Calculated properties

Ta5Mo3 [P4/mmm], neutral Mo-on-Ta antisite (site 3 of 3), 32-atom cell, Mo-rich | DFT (r2SCAN) | defect formation enthalpy ΔHf -0.32 eV
(11-20) ZnTe surface [P6_422], 7.1 Å film | hybrid DFT (HSE06) | calculated energy gap 1.33 eV [experiment: bulk ZnTe (sphalerite, F-43m): band gap 2.2 eV]